Computed values

DFT-PBEsol predicts that MnPd3 [R-3m] has an electronic density of states near the Fermi level (within about 0.4 eV) of 1.029 states/eV per atom, a spin polarization around the Fermi energy of 14.40 % and a largest single-site spin moment (m_max) of 3.909 μB. In the lab, MnPd3 (tetragonal, I4/mmm) shows an ordered moment of 4.1 μB (for Mn, 77 K).